First-principles data

thermal ALD of PtSi on Si-terminated PtSi(011) (b < a < c setting) using PtF$_6$ followed by Si$_3$H$_8$, doses: 10 Pa for 2 s then 100 Pa for 10 s, with 5 s purges | a mean-field microkinetic model on RPBE//rev-vdW-DF2 (worse than guessing on published processes) (remark: this model missed its lab check; some by-products' volatility is assumed; saturation is unsure, as dense layers rebuild the surface; no growth of PtSi; that may be false, as this functional puts deposition too far uphill) | net GPC (Pt, 200 °C): 0.00 atoms/nm² | net GPC (Si, 200 °C): 0.00 atoms/nm²